* CoNi3 intermetallic (space group #129): r2SCAN E_form -0.01 eV/atom